Calculated properties

According to r²SCAN, ordered Rb₀.₅Na₀.₅BeP in P4mm has a frequency of the lowest Γ-point optical mode (negative values denote imaginary frequencies) of 94.35 cm^-1. At the PBEsol level, ordered CsMgP₀.₅As₀.₅ in P4mm shows a frequency of the lowest Γ-point optical mode (negative values denote imaginary frequencies) of 59.14 cm^-1.